Within r²SCAN, Pd8Zn9 (#71) is found to have a shear modulus of 56 GPa and a Young's modulus of 150 GPa.
Be2B2O5 (C2) was studied in r²SCAN, where its shear modulus equals 168 GPa and its Young's modulus equals 403 GPa.
Within r²SCAN, Ag2BeGeS4 (#82) is found to have a shear modulus of 22 GPa and a Young's modulus of 60 GPa.
Ti3Po2O10 (C2/c) was studied in r²SCAN, where its shear modulus equals 67 GPa and its Young's modulus equals 173 GPa.